Task: estimate the DD-PBE0 on HSE06 geometries result for Hᵢ in rock-salt MgO (charge 0, spin 1/2, about Td symmetry, nucleus: Mg with 1 H at 1.87 Å and 6 O at 2.08 to 2.19 Å, 1.87 Å from the atom with the most spin, mean of 4 alike) (remark: this charge is never the stable one).
Answer: quadrupole coupling eQVzz/h of ²⁵Mg -1.14 MHz and net spin on the atom (in its Voronoi cell) -0.002 electrons